Compound	Symmetry	Case	Method	Result
tetragonal Mo$_{5}$W$_{3}$	P4mm	Fe$_{\mathrm{Mo}}$ (site 2 of 4), substituted fraction x = 1/20	r²SCAN	lattice constant a 4.457 Å; lattice constant c 6.305 Å; mean distance from the doped site to its 8 nearest neighbours 2.726 Å; change in volume per atom -0.611 %
rhombohedral Ba$_{5}$La$_{3}$S$_{8}$	R-3m	-	r²SCAN	lattice constant a 8.713 Å; lattice constant c 21.65 Å